First-principles data

HSE06-D3(BJ)//r²SCAN+rVV10 predicts that the etch reaction 1/2 Cu2O(s) + HCl(g) + CO(g) → CuCl(CO)(g) + 0.5 H2O(g) of bulk Cu2O [Pn-3m] (remark: only r2SCAN+rVV10 has a lab check's verdict) has an overall reaction energy per atom removed of -0.26 eV.

DD-RSH-CAM predicts that a Pb dopant on a Nb site in ferroelectric LiNbO$_{3}$ [R3c] (remark: this charge state isn't settled) has a nearest-neighbour Pb–O distance, charge state +3 of 2.04 Å, an off-center distance of the Pb dopant, charge state +3 of 0.16 Å, a nearest-neighbour Pb–O distance, charge state +1 of 2.04 Å, an off-center distance of the Pb dopant, charge state +1 of 0.12 Å, a nearest-neighbour Pb–O distance, charge state -1 of 2.07 Å and an off-center distance of the Pb dopant, charge state -1 of 0.05 Å.

HSE06 on r²SCAN+rVV10 geometries predicts that Sr$_{5}$Hf$_{4}$O$_{13}$ [Cmc2$_{1}$] has a calculated E$_{g}$ of 5.85 eV.

DD-PBE0 on HSE06 geometries gives a Hg dopant on a Si site in β-Si$_{3}$N$_{4}$ [P6$_{3}$/m] (charge 0, spin 1, about Cs symmetry, nucleus: Si with 4 N at 1.72 to 1.73 Å, 1.73 Å from the atom with the most spin) a spin density integrated over the atom's Voronoi cell of 0.000 electrons.

DFT (r2SCAN) predicts that the vacancy–S complex (V$_\text{O}$–S$_\text{O}$) in baddeleyite-type HfO$_{2}$ (net charge -2, at the O lattice position having 3 Hf atoms 2.04 to 2.14 Å away) (remark: such values missed their lab check) has an initial-state ΔBE(O 1s) vs. defect-free crystal (single atom at r = 2.5 Å from defect center) of -0.19 eV, an initial-state ΔBE(O 1s) vs. defect-free crystal (single atom at r = 2.7 Å from defect center) of -0.67 eV, an initial-state ΔBE(O 1s) vs. defect-free crystal (single atom at r = 2.8 Å from defect center) of -0.34 eV, an initial-state ΔBE(O 1s) vs. defect-free crystal (single atom at r = 3.1 Å from defect center) of -0.45 eV, an initial-state ΔBE(O 1s) vs. defect-free crystal (single atom at r = 3.2 Å from defect center) of -0.60 eV and an initial-state ΔBE(O 1s) vs. defect-free crystal (single atom at r = 3.3 Å from defect center) of -0.17 eV.

HSE06 on r²SCAN geometries gives an In atom (with a share of the trapped electrons; neighbours O at 2.11, 2.19, 2.20 and 2.22 Å; nearest metal In at 2.96 Å; 1.9 Å from the defect) at an O vacancy (charge 0; the missing O was bonded to 4 In; nearest metals In at 1.8 Å, In at 1.9 Å, In at 1.9 Å, In at 3.6 Å and In at 3.7 Å) in amorphous oxide with a metal composition of In:Ga:Zn = 5:1:3 (remark: such values missed their lab check, which had only other elements; a learned potential made the glass) a ¹¹⁵In quadrupolar coupling constant C_Q of 256 MHz and a quadrupole asymmetry parameter η of 0.72.

binary-encounter-Bethe (BEB) theory on G0W0 levels//ωB97X-D3(BJ) gives gaseous CrO3 (name: chromium trioxide) (remark: not checked against measurements) a rate coefficient for ionization by electron impact (Maxwell–Boltzmann distribution, k_BT_e = 2 eV) of 7e-17 m³/s, a rate coefficient for ionization by electron impact (Maxwell–Boltzmann distribution, k_BT_e = 3 eV) of 8.2e-16 m³/s, a rate coefficient for ionization by electron impact (Maxwell–Boltzmann distribution, k_BT_e = 5 eV) of 6.9e-15 m³/s and a rate coefficient for ionization by electron impact (Maxwell–Boltzmann distribution, k_BT_e = 10 eV) of 4.3e-14 m³/s.

DFT (r2SCAN) gives a Ga atom (bonded to 5 O; 3.66 Å from the defect) at an O vacancy holding one H (charge -1; as H on metal; the missing O was bonded to 2 In and 1 Zn; nearest metals In at 1.5 Å, In at 1.8 Å, Zn at 2.1 Å, Ga at 3.3 Å and Zn at 3.5 Å) in amorphous InGaZnO4 of low density (5.24 g/cm³) (remark: not checked against measurements; a learned potential made the glass; it may ionize in a larger cell; metals trap two of the electrons, and in HSE06 such forms are almost never as stable as charge +1; without the cell's charged background, about 0.2 eV higher per unit of positive charge; with the core hole its sign may differ) an initial-state gallium 1s core-electron binding energy minus its mean value in the film without defects of -0.49 eV and a Ga 1s binding energy shift in the initial-state approximation, relative to the same atom without the defect of 0.08 eV.

r²SCAN+rVV10 gives the etch step *Ru + *F → RuF(g) (the Ru is an adatom, and takes F from the terrace) on RuAl(110) with 1.0 F per nm² on its terrace (1.00 nm² cell) (remark: not checked against measurements; its electronic state is in doubt; r2SCAN+rVV10's magnetism here may be an artefact) an E$_{a}$,rev (from the adsorbed products) of 0.53 eV.

r²SCAN on r²SCAN+rVV10 geometries predicts that the reaction As-Se + NH3 → As-NH2 + H-Se of one molecule with one As-Se bond in a-As$_{2}$Se$_{3}$ (one bond selected for low E$_{TS}$, r = 2.46 Å, CN(attacked As) = 3 Se, CN(leaving Se) = 2 As, θ(As–Se–As) = 91°) (remark: not checked against measurements; a learned potential made the glass) has a relative energy ΔE of the reactant complex (free gas + empty glass = 0) of -0.05 eV.

RPBE//rev-vdW-DF2 gives the reaction Al(CH3)2Cl* → Al(CH3)2* + Cl* on Al-terminated θ-CuAl2(001) precovered with 3.8 (Cp) per nm² (A = 1.83 nm²) (remark: the surface itself rearranges; an adsorbed state may be short-lived; the barrier may be far too high, as the path may not begin at the reactant's lowest pose; the layer rearranges into a higher form than its reference, and a lower one may exist; the search may have missed a lower arrangement of the layer; only an estimate, as no saddle converged) an activation energy from the adsorbed reactant of 1.08 eV.

RPBE//r²SCAN+rVV10 gives the etch step (*O)3Si(OH) + HF(g) + H2O(g) → (*O)2SiF(OH) + *OH + H2O(g) (HF breaking the Si-O back bond, with H2O as the proton's relay) on amorphous SiO$_{2}$ carrying 2.1 O-bound trimethylsilyl groups and 2.1 OH on each square nanometer (surface Si with pre-reaction bonds to O of 1.60, 1.61, 1.62 and 1.65 Å, of which the 1.61 Å one breaks, lateral cell area 1.45 nm²) (remark: not checked against measurements; a better way to the gas may need less; one patch of a glass that a learned potential made; one site of one small amorphous model; the product is barely a minimum) a desorption energy E$_{des}$ of the volatile product of 0.13 eV.

TASK predicts that H interstitial (H_i) near the interface, o-Hf$_{0.5}$Zr$_{0.5}$O$_{2}$(100) on a-Al$_{2}$O$_{3}$ (0.9 Å into the orthorhombic Hf0.5Zr0.5O2 from interface 2, bonded to 1 O at charge +1, bonded to 1 Al + 1 Hf + 1 Zr at charge -1) (remark: one site in one model; the same calculation in HSE06 missed its lab check) has a CTL (+1/-1) relative to the o-Hf$_{0.5}$Zr$_{0.5}$O$_{2}$ VBM of 2.97 eV.

binary-encounter-Bethe (BEB) theory on G0W0 levels//ωB97X-D3(BJ) gives gaseous SnH2Cl (name: chlorodihydridotin) (remark: not checked against measurements) an electron-impact total ionization cross section (TICS) at 70 eV of 8.68 Å², an electron-impact total ionization cross section (TICS) at 100 eV of 8.01 Å², an electron-impact total ionization cross section (TICS) at 200 eV of 5.87 Å², an electron-impact total ionization cross section (TICS) at 500 eV of 3.24 Å² and an electron-impact total ionization cross section (TICS) at 1000 eV of 1.91 Å².

LAK with a full core hole on r²SCAN geometries predicts that an O atom (neighbours Ga at 1.81 Å (which has 4 O), Zn at 1.98 Å (4 O), In at 2.08 Å (5 O)) in amorphous oxide with a metal composition of In:Ga:Zn = 1:4:1 (defect-free, melt-quenched sample 4, broadened by 1 eV, energy scale aligned to the experimental peak of ZnO) (remark: such values missed their lab check; a learned potential made the glass) has an O K-edge XANES onset energy at σ = 0.25 Mb of 531.87 eV, an O K-edge XAS centroid (528–548 eV) of 538.75 eV, an energy position of peak 1 of 3 in the O K-edge X-ray absorption near-edge structure of 533.3 eV, a hν at the 2nd of 3 O K-edge absorption maxima of 538.6 eV and an O K-edge XANES peak position (peak 3 of 3) of 544.1 eV.

DFT (r2SCAN) gives ZnO (wurtzite), Zr content 4.17% of cation sites, compensating cation vacancies 4.17% of cation sites (single-domain, fully relaxed Zn$_{44}$Zr$_{2}$O$_{48}$ supercell, one special quasi-random structure) (remark: not checked against measurements) an e$_{33}$ of 1.05 C/m2, an e$_{31}$ of -0.59 C/m2, an e$_{15}$ of -0.46 C/m2 and an e$_{31}$,f of -1.23 C/m2.

harmonic transition-state theory on optB88-vdW//rev-vdW-DF2 predicts that the reaction Rh(hfac)(CO)2* → Rh(CO)2* + hfac* on Rh(111) precovered with 7.6 O per nm² (1.57 nm² cell, hfac: hexafluoroacetylacetonate) (remark: the same calculation in rev-vdW-DF2 missed its lab check on clean surfaces' barriers; the layer rearranges into a higher form than its reference, and a lower one may exist; the layer has a lower arrangement that the search missed; the barrier may be too high, as the path starts above the reactants' lowest state; the search may have missed a lower arrangement of the layer; may be too fast, as any rise to the separated fragments isn't counted) has a log10(k$_{f}$/s⁻¹) at 200 °C of -14.5, a log10(k$_{f}$/s⁻¹) at 300 °C of -9.7 and a log10(k$_{f}$/s⁻¹) at 400 °C of -6.3.

hybrid DFT (HSE06) gives a V_O–2F complex near the interface of SiO$_{2}$ on the polar Al$_{0.25}$Ga$_{0.75}$N faces (amorphous SiO$_{2}$ on Al$_{0.25}$Ga$_{0.75}$N(0001) (metal polarity), interface 1, 1.0 Å into the SiO$_{2}$) (remark: one site in one model; not checked against measurements) a binding energy (positive if bound) relative to 2 separate atoms of interstitial F 4.1 Å into the amorphous SiO2 (Fermi level at the CBM of Al0.25Ga0.75N) of 2.03 eV.

LAK on r²SCAN geometries predicts that an O atom (bonded to 2 Ga and 1 Zn; 3.84 Å from the defect) at an O vacancy (charge 0; the missing O was bonded to 1 Ga and 2 Zn; nearest metals Ga at 1.5 Å, Zn at 1.5 Å, Zn at 1.9 Å, Ga at 3.0 Å and Zn at 3.3 Å) in amorphous gallium-zinc oxide (1:2 Ga:Zn) (remark: such values missed their lab check; a learned potential made the glass) has a ¹⁷O quadrupolar coupling constant C_Q of 4.18 MHz.

r²SCAN ΔSCF on r²SCAN+rVV10 geometries gives a Co atom (in C6H5CoO; bonded to 6 C, and to Ti of the surface) of the adsorbed product of the step CoCp(CO)2 → Co(C5H5)(CO)* + CO* on pristine TiN(100) (coverage 0.86 × 10¹⁴ cm⁻²) (remark: not checked against measurements; the product may have lower forms; less sure for a transition metal in a compound) a core-level Co 2p3/2 binding-energy shift (relative to Co bonded to 7 C in gaseous CoCp(CO)2, after adding the adsorbate-free surface's work function) of -4.98 eV, an initial-state part of the Co 2p3/2 shift (relative to Co bonded to 7 C in gaseous CoCp(CO)2, after adding the adsorbate-free surface's work function) of -2.18 eV and a final-state (screening) part of the Co 2p3/2 shift (relative to Co bonded to 7 C in gaseous CoCp(CO)2, after adding the adsorbate-free surface's work function) of -2.80 eV.

DFT-LDA predicts that a rutile TiO$_{2}$ supercell (24 formula units) containing 1 oxygen vacancy and 2 In substituting for Ti (lowest-energy configuration found, relaxed to zero stress, space group P1, parent rutile axes with a ≤ b) (remark: the same calculation in PBEsol on the r2SCAN+rVV10 structure missed its lab check; the rutile cell can't hold a distortion that may lower it) has an optical dielectric constant ε$_{opt}$ (E ∥ a) of 6.71, a high-frequency dielectric constant along b of 6.74 and a high-frequency dielectric constant along c of 7.90.

harmonic transition-state theory on r²SCAN+rVV10//rev-vdW-DF2 predicts that the reaction MoH2Cp2* → MoHCp2* + H* on Si-terminated tetragonal MoSi2(112) precovered with 3.6 N(CH3)2 per nm² (A = 1.65 nm²) (remark: the same calculation in rev-vdW-DF2 missed its lab check on clean surfaces' barriers; may be too fast, as any rise to the separated fragments isn't counted) has a log10(k$_{f}$/s⁻¹) at 200 °C of 5.1, a log10(k$_{f}$/s⁻¹) at 300 °C of 6.5 and a log10(k$_{f}$/s⁻¹) at 400 °C of 7.4.

LDA on r²SCAN+rVV10 geometries predicts that a slab model of the orthorhombic Pca21 ZrO$_{2}$ (111) surface (free-standing, 5 cation layers) (c is the polar axis, O adatoms bound as peroxide, 4 per 46 Å² on each surface) (remark: not checked against measurements; includes the effect of the field from its faces' net charge) has an adsorption energy per O atom as peroxide, relative to the bare film and O$_{2}$ (negative if favorable) of 0.028 eV.

rev-vdW-DF2 gives an ordered monolayer of the aminosilane C16H37NSi (O-H* + R-SiMe2(NMe2) → O-SiMe2R* + HNMe2, R = dodecyl) on Si(111), with one OH on each top Si atom (coverage 2.61 molecules nm⁻², 1 per surface cell) (remark: not checked against measurements) a ΔE$_{rxn}$ per molecule (vs uncoated surface + gas, negative if favourable) of -1.58 eV and an areal reaction energy ΔE/A (uncoated surface and gas as reference, ΔE < 0 favorable) of -4.1 eV/nm².